DFT results

With hybrid DFT (HSE06), we obtain for Pb₂Zr₃O₈ (lead zirconium oxide) (C2/m) a V/N of 16.4 Å^3/atom.
With DFT (r2SCAN), we obtain for the intermetallic Ti₅In₄Ga(110) surface (P4/mmm) (t_film = 8.3 Å) a DOS within ~0.2 eV of EF of 1.098 states/eV per atom.
With GAM, we obtain for the (100) surface of Sc4SiTe3 (I4/mmm) (11.4 Å film) a WF of 3.46 eV.
With HSE12s, we obtain for the intermetallic SrNiGa₃(100) surface (I4mm) (t_film = 6.4 Å) a theoretical Eg of 0.00 eV.
Calculations on Y₂HfP₃ (yttrium hafnium phosphide) (P3̄m1) with hybrid DFT (HSE06) yield a DOS within ~0.4 eV of EF of 0.197 states/eV per atom.
With DFT (r2SCAN), we obtain for a neutral Mo vacancy defect (Vac_Mo) (next to 2 C and 1 N) in Mo₂Ru₂CN (Pm) (36-atom host supercell) an average nearest-neighbor outward relaxation at the defect site of 0.055 Å and a largest displacement magnitude among host-lattice atoms of 0.124 Å.
With hybrid DFT (HSE06), we obtain for AgIn8 (I4/mmm) a DOS within ~0.2 eV of EF of 0.396 states/eV per atom.
With DFT (PBEsol), we obtain for a Na dopant on a Ba site (Na_Ba) in rhombohedral BaTiO₃ (1-in-9 replacement) (remark: doubtful) a net spin magnetic moment per cell of 0.972 Bohr magnetons.
Calculations on TiCo₂NiSi₂ (titanium cobalt nickel silicide) (P2₁/m) with DFT (r2SCAN) yield a DOS within ~0.4 eV of EF of 0.609 states/eV per atom.
Calculations on the (100) surface plane of WTi₃Mo₂C₆ (tungsten titanium molybdenum carbide) (C2/m) (t_film = 4.6 Å) with DFT (PBEsol) yield a DOS within ~0.2 eV of EF of 0.583 states/eV per atom.
Calculations on FeIn₂S₄ (iron indium sulfide) (I4̄2m) with DFT (PBEsol) yield a DOS within ~0.4 eV of EF of 0.333 states/eV per atom, a spin polarisation in the vicinity of the Fermi level of -97.42 % and a max. atomic spin moment ms of 3.118 Bohr magnetons.
With hybrid DFT (HSE06), we obtain for the intermetallic Mg₂La₈In(001) surface (C2/m) (t_film = 7.6 Å) (remark: doubtful: it includes the strain energy of another functional's geometry) a surface energy γ of 0.92 J/m².
With DFT (r2SCAN), we obtain for a W dopant on a Cu site (W_Cu) (site 1 of 2) in kesterite-type Cu₂ZnSnSe₄ (1-in-8 replacement) (remark: doubtful) a net spin magnetic moment per cell of 0.004 Bohr magnetons and a max. atomic spin moment ms of 0.000 Bohr magnetons.
With DFT (PBEsol), we obtain for the intermetallic AgCu₃(100) surface (P4/nmm) (t_film = 8.2 Å) a surface energy γ of 1.58 J/m².
Calculations on the (100) surface plane of CoTi₂Si₂ (cobalt titanium silicide) (P4/mbm) (t_film = 11.8 Å) with DFT (r2SCAN) yield a WF of 4.05 eV.
Calculations on a 2D sheet of TiSTe (P2/m) (4L) with r2SCAN+D3(BJ) yield a theoretical Eg of 0.00 eV.
Calculations on HgZnSe₂ (mercury zinc selenide) (P3m1) with hybrid DFT (HSE06) yield a theoretical maximum bandgap in the neighbourhood of the Fermi energy of 0.471 eV and a theoretical HOMO-LUMO gap of 0.471 eV.
With DFT (PBEsol), we obtain for the intermetallic PdGaAl(100) surface (I4mm) (t_film = 8.3 Å) a WF of 4.67 eV.
Calculations on Hf2TaIr (P4/mmm) with DFT (PBEsol) (remark: without LO-TO splitting) yield an ω_max(Γ) of 174 cm^-1.
With DFT (PBEsol), we obtain for intermetallic VFe₂Pd₄Pt₂ (C2/m) (remark: doubtful) a heat of formation of -0.24 eV per atom.
With HISS, we obtain for the (112̄0) surface plane of MnNiF₆ (manganese nickel fluoride) (R3̄) (t_film = 4.9 Å) an E_vac − E_VBM of 10.90 eV.
With DFT (r2SCAN), we obtain for a neutral Br-on-Cl antisite in Rb2HfClBr5 (I4mm) (36-atom cell, from the pure elements) a formation energy of 0.44 eV.
Calculations on Cu substituting for Cd (site 1 of 3) in Mg2Cd3ZnS6 (P3m1) (1 in 12) with DFT (r2SCAN) yield a substitution energy E_sub of 1.74 eV.
With PBEsol+DMFT, we obtain for intermetallic FeCo₈ (C2/m) a largest lasting magnetic moment of any d shell in the paramagnetic regime of 1.709 Bohr magnetons, a largest instantaneous d-shell magnetic moment of 2.353 Bohr magnetons and a quasiparticle mass renormalisation of 2.292.